{"compound": "pristine wurtzite ZnO(10-10)", "system": "F atom (bonded to 2 Zn of the surface) of reacted HF (split into F (on Zn) and H (on O)), surface coverage 0.75 nm⁻²", "method": "PBEsol ΔSCF on r²SCAN+rVV10 geometries", "remark": "its lab check passed, but had no case like this; other products may be lower", "EB(F 1s) (adsorbate-free surface E_vac = 0, calibrated to one experimental line) [eV]": 688.90}
{"compound": "Si(100)-(2×1), with one F on each dimer atom", "system": "F atom (in C5H2F6O2; bonded to C; F-C 1.33 Å; one of 3 alike) of reacted hexafluoroacetylacetone (enol) (inserted into a surface Si-Si bond), coverage 0.85 per nm²", "method": "HSE06 ΔSCF on r²SCAN+rVV10 geometries", "remark": "its lab check passed, but had no case like this; other products may be lower", "EB(F 1s) (adsorbate-free surface E_vac = 0, calibrated to one experimental line) [eV]": 693.76}